Compound; Symmetry; Functional; Remark; Compression modulus [GPa]; lab value
Mg2SeTe; Pmn2_1; DFT-PBEsol; -; 41; -
Na2MnFeF6; C2/m; DFT-PBE; not the ground state; 54; -
NiCdZn2O4; Cm; SevenNet-l3i5 (machine-learned potential); -; 95; -
chalcopyrite CuGaTe2; I-42d; DFT-PBEsol; -; 56; bulk modulus = 44 GPa (chalcopyrite)
CSi7; P-4m2; DFT-PBE; -; 101; -
FeCoNiPb; F-43m; EAM (force field); -; 127; -
hexagonal Li3Sb; -; PET-OMAD-S (machine-learned potential); -; 29; -
SbVC2; P6_3mc; PET-MAD-S 1.6 (machine-learned potential); -; 152; -